DFT results

## Fe2Be (space group I4/mcm), (211) surface
r²SCAN results
surface energy: 2.56 J/m2

## wurtzite mercury sulfide(11-20)
PBEsol results
surface energy: 0.20 J/m2

## orthorhombic arsenic trichloride (AsCl₃) (space group P2₁2₁2₁), (010) slab
r2SCAN+rVV10 results
surface energy: 0.11 J/m2

## hexagonal Mg₁₄AlSn(10-11) (space group P-6m2)
r²SCAN results
surface energy: 0.67 J/m2

## tetragonal LiCuIn₂Se₄(211) (space group I-4)
r²SCAN results
surface energy: 0.57 J/m2

## MAB phase manganese aluminum boride(111) (space group Cmmm)
r²SCAN results
surface energy: 2.07 J/m2

## PH4Br (space group P4/nmm), (100) surface
r2SCAN+rVV10 results
surface energy: 0.24 J/m2

## tetragonal HfCo₂B₂(116) (space group I4/mmm), non-spin-polarized
r²SCAN results
surface energy: 2.97 J/m2

## hexagonal Y₅Ir₃(10-10) (space group P6₃/mcm)
r²SCAN results
surface energy: 1.25 J/m2

## CrMnSi2 (space group P21), (001) surface
r²SCAN results
surface energy: 1.97 J/m2

## monoclinic NaH₅P₂O₆(100) (space group Cc)
r²SCAN results
remark: may be polar
surface energy: 0.44 J/m2

## BaPt2As2 (space group P4/nmm), (103) surface
r²SCAN results
surface energy: 0.58 J/m2

## tetragonal Ir₂HfIn(100) (space group I4/mmm)
r²SCAN results
surface energy: 2.18 J/m2

## C12N2Br2F8 (space group P21/c), (100) surface
r2SCAN+D4 results
surface energy: 0.09 J/m2

## face-centered cubic rhodium(111)
r²SCAN results
surface energy: 2.27 J/m2

## tetragonal sodium thiophosphate(110)
r2SCAN+rVV10 results
surface energy: 0.45 J/m2

## rhombohedral RbBiSe₂(10-17) (space group R-3m)
r2SCAN+rVV10 results
surface energy: 0.40 J/m2

## tetragonal Ba₈HfTi₇O₂₄(110) (space group I4mm)
r²SCAN results
surface energy: 1.36 J/m2

## w-BN (space group P63mc), (11-20) surface
r²SCAN results
surface energy: 2.39 J/m2

## orthorhombic CuAlSnS₄(011) (space group Imma)
r²SCAN results
remark: may be polar
surface energy: 0.55 J/m2

## tetragonal Ta₄NiGa(111) (space group P4/mcc), non-spin-polarized
r²SCAN results
surface energy: 2.81 J/m2

## MnPt2Al4 (space group R-3m), (01-15) surface
r²SCAN results
surface energy: 1.36 J/m2

## rhombohedral Ta₅Ga₂C₃(01-15) (space group R-3m)
r²SCAN results
surface energy: 2.32 J/m2

## perovskite yttrium scandate(010)
r²SCAN results
surface energy: 1.43 J/m2

## triclinic Lu₄Hf₃O₁₂(2-10) (space group P-1)
r²SCAN results
surface energy: 1.23 J/m2

## hexagonal Hf₃Se₄(21-30) (space group P6₃/m)
r²SCAN results
surface energy: 0.76 J/m2

## hexagonal Fe₆Ga₂B(10-10) (space group P-62m)
r²SCAN results
surface energy: 1.82 J/m2

## monoclinic Sr₄Nb₅O₁₅(311) (space group C2/m)
r²SCAN results
surface energy: 1.33 J/m2

## tetragonal TiNiPt₆(101) (space group P4/mmm)
r²SCAN results
surface energy: 2.24 J/m2

## orthorhombic zirconium diphosphide (ZrP₂) (space group Pnma), (001) slab
r²SCAN results
surface energy: 1.36 J/m2

## tetragonal CaLa₂Te₄(001) (space group I-42d)
r²SCAN results
surface energy: 0.52 J/m2

## Bi2TiO5 (space group Cmc21), (310) surface
r2SCAN+rVV10 results
surface energy: 0.81 J/m2